First-principles data

optB88-vdW//rev-vdW-DF2 run on Ni(iPr-dad)2 adsorbed on Ni/Si-terminated NiSi(111) precovered with 2.6 H per nm², 1.54 nm² cell, iPr-dad: 1,4-diisopropyl-1,4-diazabutadiene (remark: the same calculation in rev-vdW-DF2 missed its lab check on clean surfaces; it binds differently on the clean surface) finished: weakening of adsorption relative to the clean surface (positive if weaker) = 0.48 eV
HSE06 on r2SCAN geometries run on indium gallium oxide (amorphous, 1 In per 1 Ga), Ga atom (bonded to 6 O; to 5 O without the defect; 3.49 Å from the defect) at interstitial H (charge -1; as a hydroxyl; nearest metals Ga at 2.4 Å, In at 2.7 Å, In at 2.8 Å, Ga at 3.0 Å and Ga at 3.1 Å) (remark: such values missed their lab check; a learned potential made the glass; it may ionize in a larger cell; metals trap two of the electrons, and in HSE06 such forms are almost never as stable as charge +1) finished: ⁷¹Ga quadrupolar coupling constant C_Q = -23.9 MHz